Computed values

compound  space group  case  functional  remark  result
short-circuited Ru(0001)/ZrO₂(111)/Ru(0001) capacitor with a polar Pca2_1 film  -  6 cation planes thick, hcp Ru strained to fit the film, abrupt single-domain model, polarization counted from cubic fluorite, with 1/2 F added for each outermost cation at its top interface, polarized toward the top interface  PBEsol with a finer k-mesh on r2SCAN+rVV10 geometries  the same calculation in HSE06 missed its lab check; rough, as the potential in the film isn't linear; the film became distorted at an interface  φBn at the interface where P points from the electrode into the film 1.49 eV; conduction-band offset from the electrode Fermi level (P toward the interface) 1.67 eV; depth of the valence-band maximum below the electrode Fermi level (P away from the interface) 2.41 eV; p-type Schottky barrier with polarisation pointing towards the interface 2.23 eV
vacant O site with F introduced at the defect near the boundary between GeO₂ and (001)-oriented Ge  -  0.4 Å into the a-GeO₂ from interface 1  HISS  one site in one model; a metastable level in HSE06; the same calculation in HSE06 missed its lab check  energy of the +1/0 charge transition level above the valence-band maximum of germanium 0.88 eV; energy of the 0/-1 charge transition level above the valence-band maximum of germanium 0.74 eV
vanadium nitride (VN)  P6̄m2  Ga_V, chemical potentials bounded by the elemental phases or spontaneous vacancy formation, competing compounds not considered  r²SCAN  not checked against measurements  Ga impurity formation energy in the V-rich limit, referenced to bulk Ga 4.87 eV; Ga impurity formation energy in the N-rich limit, referenced to bulk Ga 2.16 eV
clean NiSi(010) (Pnma setting, b the shortest axis)  -  Si atom (bonded to 2 H and 2 N, and to 2 Ni of the surface) of intact adsorbed SiH2(NEt2)2, at a coverage of 0.44/nm²  PBEsol ΔSCF on r2SCAN+rVV10 geometries  not checked against measurements; the thin slab distorts; the surface is metastable, as it has a lower form  core-level Si 2p3/2 binding-energy shift (relative to Si bonded to 2 H and 2 N in gaseous SiH2(NEt2)2, after adding the adsorbate-free surface's work function) -0.30 eV
CHC adsorbed on Ru/Si-terminated CsCl-type RuSi(110) precovered with 9.3 SiCl per nm²  -  0.97 nm² cell  RPBE//rev-vdW-DF2  the same calculation in rev-vdW-DF2 missed its lab check on clean surfaces; the surface itself rearranges; the layer rearranges into a lower form than its reference  formation energy referenced to gas-phase CH₄ and H₂ 5.92 eV; change in adsorption energy relative to the clean surface (positive = weaker binding) 1.94 eV
substrate-free HfO₂ film 8 cation layers thick, cut parallel to the (101) plane of the non-polar Pbcn crystal  -  Miller indices referred to a 4.9 × 5.7 × 5.2 Å cell, 2 H₂O adsorbed per 41 Å² surface cell on each side  r2SCAN+rVV10  the same calculation in HSE06 missed its lab check; sensitive to the arrangement of H; the k-mesh can miss a band edge  IE from the bulk valence band edge (two-face mean) 7.11 eV
rhodium aluminide (RhAl)  Pm3̄m  neutral V_Al, chemical potentials bounded by the elemental phases or spontaneous vacancy formation, competing compounds not considered  PBEsol on r2SCAN geometries  not checked against measurements  defect formation energy (Rh-rich) 0.05 eV; defect formation energy (Al-rich) 1.98 eV
gas-phase reaction Zr(SiMe3)(OMe)3 → Zr(OMe)3 + SiMe3  -  -  a collision-limit estimate on ωB97M(2)//PBE0-D3(BJ)  not checked against measurements  upper-bound log10 k(p→∞) at 400 °C, with k in s⁻¹ 0.2